Calculated properties

- Ge (#227), gallium replacing germanium at the Shockley partial of 30° character, Burgers vector 1/6⟨112⟩, line along ⟨110⟩, glide plane (111), core structure: glide set, with its core atoms paired along the line, one defect per 16.1 Å of line: r²SCAN distance between gallium and its closest atom in the bulk, charge -1 2.43 Å, Lowdin charge of Ga, bulk defect in charge state -1 -0.12 e
- an extra Ga atom in hydrogenated amorphous silicon carbonitride (SiCN:H) with 39% H, charge +1, mean over cells' lowest sites: r²SCAN (remark: this method missed its lab check; the glass is a bond-switching model) separation of the gallium atom from its closest neighbor 1.99 Å